Simulation summary

The 15 O atoms (those within 4 Å of the defect) at an O vacancy holding one H (charge -1; as H on metal; the missing O was bonded to 1 In and 2 Ga; nearest metals In at 1.7 Å, Ga at 1.9 Å, Ga at 2.4 Å, In at 3.2 Å and Ga at 3.4 Å) in amorphous InGaO_x (In/Ga = 2/1) was studied in DFT (r2SCAN) (remark: not checked against measurements; a learned potential made the glass; it may ionize in a larger cell; metals trap two of the electrons, and in HSE06 such forms are almost never as stable as charge +1; without the cell's charged background, about 0.2 eV higher per unit of positive charge), where its average O 1s XPS binding-energy shift (initial-state approximation, referenced to the same atoms without the defect) equals -0.06 eV.